DFT results

Compound & Space group & Theory & DOS within ~0.4 eV of E$_F$ [states/eV per atom] \\
\hline
Ir$_2$YSi$_2$ & Cmme, no. 67 & r2SCAN meta-GGA & 0.445 \\